Computed values

Mg$_{2}$CdO$_{3}$ (P$\bar{3}$m1, trigonal) was studied in r2SCAN meta-GGA, where its calculated minimum direct band gap equals 3.036 eV.

Within PBE0@PBE, the (100) surface of Cs2S3 (Cmc21) (7.6 Å film) is found to have a calculated minimum direct band gap of 3.561 eV.

A neutral O vacancy (site 1 of 3) in Ta$_{2}$O$_{5}$ (C2/m, monoclinic) (periodic cell with 28 atoms) was studied in DFT (PBEsol), where its mean outward relaxation of the nearest neighbours around the defect equals -0.248 angstrom and its greatest distance moved by any host atom equals 0.259 angstrom.

The (100) surface of alpha-cristobalite SiO2 (P41212) (5.0 Å film) was studied in SCAN (remark: doubtful: it includes the strain energy of another functional's geometry), where its surface energy per unit area equals 0.82 J/m². Measurements on SiO2 (amorphous) find a mean surface energy of 0.26 J/m² (296 K, total surface energy (enthalpy), heat of solution).